Computed values

Compound; Symmetry; Case; Method; Remark; Formation energy E_f [eV]
tetragonal TiRu₃Al₂; P4/mmm, No. 123; Ru_Al⁰, 24-atom cell, from the pure elements; MACE-MPA-0 (machine-learned potential); -; 2.2
rhombohedral YZr₃Al₈; R3m, No. 160; Bᵢ⁰, 36-atom cell, from the pure elements; PBEsol; -; 1.9
cubic Ta₃In; Pm3̄n, No. 223; Va_Ta⁰, 32-atom cell, Ta-rich; SOGGA11; doubtful: it includes the strain energy of another functional's geometry; 1.2
Ca2Pt4Zn3Ga; P-4m2; neutral Pt vacancy (site 1 of 3), 30-atom cell, from the pure elements; PBEsol; -; 1.6
cubic Nb₃Ni; Pm3̄n, No. 223; Va_Ni⁰, 32-atom cell, Ni-rich; r²SCAN; -; 3.4
trigonal Hf₃PtAl₃Ge₂; P31m, No. 157; Pt_Hf⁰, 27-atom cell, from the pure elements; r²SCAN; -; 0.8
alpha-tungsten diphosphide; -; Pᵢ⁰, 36-atom cell, W-rich; PET-OMat-S (machine-learned potential); -; 4.7
monoclinic ordered In₀.₁₂₅Ga₀.₅Al₀.₃₇₅N; Cm, No. 8; Al_Ga⁰ (site 4 of 4), 32-atom cell, from the pure elements; PBEsol; -; -1.8
monoclinic Sr₂InSbO₆; C2/m, No. 12; Va_Sr⁰, 30-atom cell, from the pure elements; optPBE-vdW; doubtful: it includes the strain energy of another functional's geometry; 9.3
monoclinic CaCu₄In₈; C2/m, No. 12; Va_In⁰ (site 2 of 4), 26-atom cell, from the pure elements; HSE06; doubtful: it includes the strain energy of another functional's geometry; 0.3
trigonal TiPtS₄; P3̄m1, No. 164; Ptᵢ⁰, 24-atom cell, from the pure elements; r2SCAN+rVV10; doubtful: it includes the strain energy of another functional's geometry; 0.9
rhombohedral Zr₄NbN₅; R3̄m, No. 166; Nb_Zr⁰ (site 1 of 2), 30-atom cell, from the pure elements; PBEsol; -; 1.4
trigonal RaCoTeO₆; P312, No. 149; Raᵢ⁰, 27-atom cell, from the pure elements; mBEEF; doubtful: it includes the strain energy of another functional's geometry; -3.3
tetragonal MgNi₉Ge₂; P4/mmm, No. 123; Va_Ni⁰ (site 1 of 4), 48-atom cell, from the pure elements; PET-OMat-S (machine-learned potential); -; 1.2
triclinic ordered Sn₀.₃₁₂₅Ge₀.₃₁₂₅Si₀.₃₇₅; P1, No. 1; Va_Sn⁰ (site 3 of 5), 32-atom cell, from the pure elements; SevenNet-l3i5+D3(BJ) (machine-learned potential); -; 0.9
Pd₅SnTe₂; -; Te_Pd⁰ (12-fold site) in a sheet, 32-atom cell, from the pure elements; SOGGA; doubtful: it includes the strain energy of another functional's geometry; 2.6
monoclinic ordered CaSn₀.₅Ge₀.₅Se₂; P2/m, No. 10; Va_Se⁰ (next to 3 Ca, 2 Ge and 1 Sn), 32-atom cell, from the pure elements; PBEsol; -; 3.0
NbW3S7Se; Cm; neutral S interstitial, 24-atom cell, from the pure elements; r2SCAN+D3(BJ); doubtful: the cells may differ in a second way, such as a distortion that only some of them made, so their differences needn't come from the stated change; 2.5
orthorhombic Ta₃Ir₅; Cmmm, No. 65; Va_Ir⁰ (site 1 of 3), 32-atom cell, Ir-rich; BEEF-vdW; doubtful: it includes the strain energy of another functional's geometry; 2.3
hexagonal La₅Sb₃Br; P6₃/mcm, No. 193; Va_La⁰ (8-fold site), 36-atom cell, from the pure elements; BEEF-vdW; doubtful: it includes the strain energy of another functional's geometry; 1.5
hexagonal Sc₂ZrS₃; P6₃/mmc, No. 194; Va_Zr⁰, 36-atom cell, from the pure elements; PBEsol; -; 1.4
trigonal CsK₂ScP₂O₈; P3̄m1, No. 164; Hᵢ⁰, 28-atom cell, from the pure elements; PET-OMat-S (machine-learned potential); -; 1.3
hexagonal Mg₇Sb; P6̄m2, No. 187; Va_Mg⁰ (site 1 of 3), 48-atom cell, Mg-rich; LDA; doubtful: it includes the strain energy of another functional's geometry; 0.9
SnGeBi2Te5; R3m; neutral Ge-on-Sn antisite, 36-atom cell, from the pure elements; LDA; doubtful: it includes the strain energy of another functional's geometry; 0.5